According to PBEsol, a (010) slab of orthorhombic PtNbSi (Pnma) (7.6 Å slab) has an electron work function of 4.68 eV.